DFT results

Calculations on the (100) surface of Pd4Ag3Ga (I4/mmm) (t_film = 6.2 Å) with DFT (PBEsol) yield a density of states within about 0.2 eV of the Fermi energy of 0.340 states/eV per atom.
With DFT-LDA, we obtain for the (10-10) surface of YAu4Zn3 (R-3m) (t_film = 3.8 Å) (remark: doubtful) a density of states within about 0.2 eV of the Fermi energy of 0.448 states/eV per atom.